DFT results

- monoclinic C14H10Br2 in P21/c, No. 14, under 1.5 GPa pressure: r2SCAN+D3(BJ) mh* (harmonic average over directions) 4.575 mₑ